Computed values

Calculations on Cs2MnCdBr6 (cesium manganese cadmium bromide) [No. 164] ((1,1) superlattice) with LDA+U yield a bulk modulus B of 21 GPa.